When TiSnS₄ (space group #12) is calculated with r²SCAN+rVV10 (remark: has imaginary modes), the most negative phonon frequency is -103 cm⁻¹.